Computed values

We ran GGA-PBEsol on a neutral gallium-on-phosphorus antisite defect (site 1 of 3) in Ga4P3As [Cc] (32-atom host supercell, chemical potentials taken from the elemental phases) (remark: doubtful) and found that its formation energy is 1.95 eV.
When the neutral lead self-interstitial in shandite-type Pd3Pb2Se2 (28-atom host supercell, chemical potentials taken from the elemental phases) is calculated with r2SCAN+rVV10, the formation energy is 2.05 eV.
When a neutral vacant platinum site in Mg2PtPd [Cmmm] (32-atom host supercell, chemical potentials taken from the elemental phases) is calculated with PET-OMat-S (machine-learned potential), the formation energy is 2.12 eV.
When a neutral scandium-on-hafnium antisite defect in ScHfN2 [P6_3/mmc] (32-atom host supercell, chemical potentials taken from the elemental phases) is calculated with r2SCAN+SOC (remark: doubtful: it includes the strain energy of another functional's geometry), the formation energy is -0.45 eV.
We ran r²SCAN on a neutral vacant polonium site in Rb2ZnPo2 [Ibam] (30-atom host supercell, chemical potentials taken from the elemental phases) and found that its formation energy is 2.59 eV.
We ran vdW-DF2 on a neutral indium-on-arsenic antisite defect (5-fold site) in In3AsSb2 [Cm] (24-atom host supercell, chemical potentials taken from the elemental phases) (remark: doubtful: it includes the strain energy of another functional's geometry) and found that its formation energy is 0.55 eV.
We ran GGA-PBEsol on the neutral lead self-interstitial in SrCaPb2Te4 [P2/m] (32-atom host supercell, chemical potentials taken from the elemental phases) and found that its formation energy is 2.32 eV.
When a neutral gallium-on-indium antisite defect (site 2 of 3) in In3Ga2N5 [R3m] (30-atom host supercell, chemical potentials taken from the elemental phases) is calculated with HSE (remark: doubtful: it includes the strain energy of another functional's geometry), the formation energy is -1.27 eV.
We ran r2SCAN+rVV10 on a neutral vacant oxygen site (site 2 of 4) in LaScGe2O7 [C2] (33-atom host supercell, chemical potentials taken from the elemental phases) and found that its formation energy is 4.01 eV.
We ran r²SCAN on a neutral vacant manganese site in Cs2MnF2Cl4 [I4/mmm] (36-atom host supercell, chemical potentials taken from the elemental phases) (remark: doubtful: the cell's symmetry or starting geometry may have kept it from a lower structure) and found that its formation energy is 11.92 eV.
We ran SevenNet-0 (machine-learned potential) on a neutral vacant oxygen site (site 1 of 2) in La2IrRhP2O2 [P-4m2] (32-atom host supercell, chemical potentials taken from the elemental phases) and found that its formation energy is 4.48 eV.
We ran r²SCAN on a neutral vacant lead site (site 1 of 3) in SrPb3Ti4O12 [Amm2] (40-atom host supercell, chemical potentials taken from the elemental phases) and found that its formation energy is 4.33 eV.
We ran r2SCAN+rVV10 on a neutral vacant molybdenum site (next to 3 S and 3 Se) in TaMoS3Se [P3m1] (36-atom host supercell, chemical potentials taken from the elemental phases) and found that its formation energy is 5.95 eV.
We ran r²SCAN on a neutral vacant nitrogen site (next to 4 In and 2 Sc) in YSc3In2N6 [P2/m] (24-atom host supercell, chemical potentials taken from the elemental phases) and found that its formation energy is 2.25 eV.
When a neutral vacant chromium site (8-fold site) in Mo4Cr5 [I4/mmm] (Mo-rich limit, 27-atom supercell) is calculated with GGA-PBEsol, the formation energy is 3.06 eV.
When neutral interstitial lithium in CuPt-ordered Ga2PAs [R3m] (28-atom host supercell, chemical potentials taken from the elemental phases) is calculated with rSCAN (remark: doubtful: it includes the strain energy of another functional's geometry), the formation energy is 0.76 eV.
When a neutral calcium-on-lanthanum antisite defect in CaLa2Zn [Immm] (36-atom host supercell, chemical potentials taken from the elemental phases) is calculated with MACE-MPA-0 (machine-learned potential), the formation energy is 0.34 eV.
We ran optB88-vdW on the neutral oxygen self-interstitial in GaTaO4 (gallium orthotantalate) [Pnc2] (24-atom host supercell, chemical potentials taken from the elemental phases) (remark: doubtful: it includes the strain energy of another functional's geometry) and found that its formation energy is 1.76 eV.
We ran GGA-PBEsol on a neutral vanadium-on-chromium antisite defect (14-fold site) in V2Cr3 [I4/mmm] (V-rich limit, 25-atom supercell) and found that its formation energy is -0.08 eV.
We ran GGA-PBEsol on a neutral vacant rhodium site in ZrRhZnIn [F-43m] (32-atom host supercell, chemical potentials taken from the elemental phases) and found that its formation energy is 2.02 eV.
When a neutral S vacancy (next to 1 Ag, 1 Sc and 2 Zr) in ScAgZrS4 [Imma] (28-atom cell, from the pure elements) is calculated with optB88-vdW (remark: doubtful: it includes the strain energy of another functional's geometry), the formation energy is 3.30 eV.
We ran PET-OMat-S (machine-learned potential) on a neutral vacant lanthanum site (next to 1 P and 5 Se) in La5PSe4 [I4/mmm] (30-atom host supercell, chemical potentials taken from the elemental phases) and found that its formation energy is 2.48 eV.
We ran PET-OMAD-S (machine-learned potential) on a neutral platinum-on-palladium antisite defect (site 1 of 2) in PtPd3Te8 [C2/m] (36-atom host supercell, chemical potentials taken from the elemental phases) and found that its formation energy is -0.12 eV.
When a neutral vacant sulfur site (site 1 of 3) in TiSn3S6Se2 [P-3m1] (36-atom host supercell, chemical potentials taken from the elemental phases) is calculated with rVV10, the formation energy is 1.33 eV.
We ran r²SCAN on a neutral vacant tungsten site in Rb2WClBr5 [I4mm] (36-atom host supercell, chemical potentials taken from the elemental phases) (remark: doubtful: a missing or small moment may come from starting with too little spin, or none) and found that its formation energy is 2.01 eV.
We ran PET-OMat-S (machine-learned potential) on a neutral Sn vacancy (site 3 of 3) in Sn3Ge5Se2Te6 [Cm] (48-atom cell, from the pure elements) and found that its formation energy is 0.49 eV.
We ran r2SCAN+D3(BJ)-ATM on a neutral vacant zirconium site (3-fold site) in Zr3InN2 [P6_3/mmc] (36-atom host supercell, chemical potentials taken from the elemental phases) and found that its formation energy is 2.69 eV.
We ran DFT-LDA on a neutral vacant nickel site (site 1 of 4) in Sc3Ni7P4 [C2/m] (28-atom host supercell, chemical potentials taken from the elemental phases) (remark: doubtful: it includes the strain energy of another functional's geometry) and found that its formation energy is 1.71 eV.
We ran r²SCAN on a neutral vacant palladium site (site 5 of 5) in Pd12In3Sb [P4/mmm] (32-atom host supercell, chemical potentials taken from the elemental phases) and found that its formation energy is 0.94 eV.
We ran PET-OMat-S (machine-learned potential) on a neutral Ni vacancy in Co4NiCu3 [R-3m] (32-atom cell, from the pure elements) and found that its formation energy is 1.36 eV.
When a neutral vacant gallium site (site 3 of 4) in InGa2P2As [P3m1] (36-atom host supercell, chemical potentials taken from the elemental phases) is calculated with HSE (remark: doubtful: it includes the strain energy of another functional's geometry), the formation energy is 4.49 eV.
We ran vdW-DF-C09 on a neutral Se vacancy (next to 2 Mg, 3 Na and 1 Zr) in Na2MgZrSe4 [P2/m] (32-atom cell, from the pure elements) (remark: doubtful: it includes the strain energy of another functional's geometry) and found that its formation energy is 3.39 eV.